Compound & Case & Method & Remark & Energy of the doublet relative to the sextet [kJ/mol] & Energy of the quartet relative to the sextet [kJ/mol] \\
\hline
gaseous Fe(iPr-fmd)3 & iPr-fmd: N,N'-diisopropylformamidinato & ωB97M(2)//PBE0-D3(BJ) & a ground state's spin is unsure & -39.8 & 31.3 \\